{"formula": "Hf₀.₅Zr₀.₅O₂:Sc (Pca2₁, 18.8% cation-site substitution, 4.69% of O sites vacant for charge balance)", "case": "no applied stress, random alloy modelled by one Hf₁₃Zr₁₃Sc₆O₆₁ SQS, single-domain, axis convention: 1 the longest axis, 3 parallel to P on the fluorite-referenced branch", "xc": "DFT (PBEsol)", "remark": "not checked against measurements; the polar phase is strongly distorted; a more distorted form of the stress-free polar phase is lower", "elastic constant C44 [GPa]": 62, "elastic constant C55 [GPa]": 53, "elastic constant C66 [GPa]": 76}
{"formula": "polar orthorhombic (Pca21) Hf0.5Zr0.5O2 with Ti on 18.8% of the cation sites", "case": "stress-free, one quasi-random Hf13Zr13Ti6O64 cell, single domain, axis 1 the long one and 3 along the polarization as counted from fluorite", "xc": "HSE06 hybrid DFT", "remark": "not checked against measurements", "elastic constant C44 [GPa]": 80, "elastic constant C55 [GPa]": 25, "elastic constant C66 [GPa]": 91}
{"formula": "polar orthorhombic (space group No. 29) Hf₀.₅Zr₀.₅O₂ co-substituted with Y (3.12% of cation sites) and Sc (3.12% of cation sites) plus compensating O-site vacancies (1.56% of O sites)", "case": "no applied stress, random alloy modelled by one Hf₁₅Zr₁₅YScO₆₃ SQS, single-domain, axis convention: 1 the longest axis, 3 parallel to P on the fluorite-referenced branch", "xc": "r2SCAN meta-GGA", "remark": "not checked against measurements", "elastic constant C44 [GPa]": 85, "elastic constant C55 [GPa]": 80, "elastic constant C66 [GPa]": 116}
{"formula": "polar orthorhombic HfO₂ (space group Pca2_1) with 6.25% of the cations replaced by Al and 6.25% by V", "case": "no applied stress, random alloy modelled by one Hf₂₈Al₂V₂O₆₄ SQS, single-domain, axis convention: 1 the longest axis, 3 parallel to P on the fluorite-referenced branch", "xc": "r2SCAN+rVV10", "remark": "not checked against measurements", "elastic constant C44 [GPa]": 82, "elastic constant C55 [GPa]": 42, "elastic constant C66 [GPa]": 90}
{"formula": "polar orthorhombic HfO₂ (space group Pca2_1) with 6.25% of the cations replaced by Al and 6.25% by Ta", "case": "no applied stress, random alloy modelled by one Hf₂₈Al₂Ta₂O₆₄ SQS, single-domain, axis convention: 1 the longest axis, 3 parallel to P on the fluorite-referenced branch", "xc": "DFT-LDA", "remark": "not checked against measurements", "elastic constant C44 [GPa]": 91, "elastic constant C55 [GPa]": 91, "elastic constant C66 [GPa]": 129}
{"formula": "polar orthorhombic (Pca21) ZrO2 with La on 6.25% of the cation sites and compensating vacancies on 1.56% of the O sites", "case": "(001) film at -2% biaxial strain, one quasi-random Zr30La2O63 cell, single domain, axis 1 the long one and 3 along the polarization as counted from fluorite", "xc": "r2SCAN meta-GGA", "remark": "not checked against measurements", "elastic constant C44 [GPa]": 82, "elastic constant C55 [GPa]": 81, "elastic constant C66 [GPa]": 120}
{"formula": "HfO₂:Mn (Pca2₁, 9.38% cation-site substitution, 4.69% of O sites vacant for charge balance)", "case": "no applied stress, random alloy modelled by one Hf₂₉Mn₃O₆₁ SQS, single-domain, axis convention: 1 the longest axis, 3 parallel to P on the fluorite-referenced branch", "xc": "r2SCAN+rVV10", "remark": "not checked against measurements; the polar phase is strongly distorted", "elastic constant C44 [GPa]": 69, "elastic constant C55 [GPa]": 52, "elastic constant C66 [GPa]": 74}
{"formula": "ZrO₂:Ba (Pca2₁, 6.25% cation-site substitution, 3.12% of O sites vacant for charge balance)", "case": "(111) film, -2% biaxial strain, Zr₃₀Ba₂O₆₂ SQS cell, single domain, axis 1 = long axis, axis 3 ∥ P (fluorite reference)", "xc": "DFT-LDA", "remark": "not checked against measurements", "elastic constant C44 [GPa]": 85, "elastic constant C55 [GPa]": 86, "elastic constant C66 [GPa]": 107}
{"formula": "polar orthorhombic (Pca21) HfO2 with Ce on 6.25% of the cation sites", "case": "stress-free, one quasi-random Hf30Ce2O64 cell, single domain, axis 1 the long one and 3 along the polarization as counted from fluorite", "xc": "r2SCAN meta-GGA", "remark": "not checked against measurements", "elastic constant C44 [GPa]": 94, "elastic constant C55 [GPa]": 87, "elastic constant C66 [GPa]": 128}
{"formula": "Pca2₁ ZrO₂", "case": "biaxially strained (+3%) (011) film, monodomain state, direction 1 the long axis and direction 3 the polar axis, with P measured from fluorite", "xc": "DFT (PBEsol)", "remark": "not checked against measurements", "elastic constant C44 [GPa]": 75, "elastic constant C55 [GPa]": 51, "elastic constant C66 [GPa]": 95}
{"formula": "Hf₀.₅Zr₀.₅O₂:Sc (Pca2₁, 6.25% cation-site substitution, 1.56% of O sites vacant for charge balance)", "case": "(001) film, +2% biaxial strain, Hf₁₅Zr₁₅Sc₂O₆₃ SQS cell, single domain, axis 1 = long axis, axis 3 ∥ P (fluorite reference)", "xc": "r2SCAN+rVV10", "remark": "not checked against measurements", "elastic constant C44 [GPa]": 81, "elastic constant C55 [GPa]": 69, "elastic constant C66 [GPa]": 101}
{"formula": "polar orthorhombic (Pca21) ZrO2 with S on 6.25% of the anion sites", "case": "zero stress, Zr₃₂O₆₀S₄ supercell, single domain, axis 1 ∥ long axis, axis 3 ∥ P (fluorite reference)", "xc": "DFT-LDA", "remark": "not checked against measurements", "elastic constant C44 [GPa]": 45, "elastic constant C55 [GPa]": 91, "elastic constant C66 [GPa]": 118}
{"formula": "polar orthorhombic (Pca21) HfO2 with Ba on 3.12% of the cation sites and Nb on 6.25% of the cation sites", "case": "stress-free, one quasi-random Hf29Nb2BaO64 cell, single domain, axis 1 the long one and 3 along the polarization as counted from fluorite", "xc": "HSE06 hybrid DFT", "remark": "not checked against measurements", "elastic constant C44 [GPa]": 91, "elastic constant C55 [GPa]": 82, "elastic constant C66 [GPa]": 124}
{"formula": "polar orthorhombic (Pca21) Hf0.75Zr0.25O2 with Sr on 6.25% of the cation sites and compensating vacancies on 3.12% of the O sites", "case": "stress-free, one quasi-random Hf23Zr7Sr2O62 cell, single domain, axis 1 the long one and 3 along the polarization as counted from fluorite", "xc": "HSE06 hybrid DFT", "remark": "not checked against measurements", "elastic constant C44 [GPa]": 89, "elastic constant C55 [GPa]": 72, "elastic constant C66 [GPa]": 103}
{"formula": "ZrO₂:Al (Pca2₁, 6.25% cation-site substitution, 1.56% of O sites vacant for charge balance)", "case": "(001) film, -1% biaxial strain, Zr₃₀Al₂O₆₃ SQS cell, single domain, axis 1 = long axis, axis 3 ∥ P (fluorite reference)", "xc": "DFT-LDA", "remark": "not checked against measurements", "elastic constant C44 [GPa]": 70, "elastic constant C55 [GPa]": 70, "elastic constant C66 [GPa]": 111}
{"formula": "polar orthorhombic ZrO₂ (space group Pca2_1) with 3.12% of the cations replaced by Ba and 6.25% by Ta", "case": "no applied stress, random alloy modelled by one Zr₂₉Ta₂BaO₆₄ SQS, single-domain, axis convention: 1 the longest axis, 3 parallel to P on the fluorite-referenced branch", "xc": "r2SCAN meta-GGA", "remark": "not checked against measurements", "elastic constant C44 [GPa]": 81, "elastic constant C55 [GPa]": 77, "elastic constant C66 [GPa]": 112}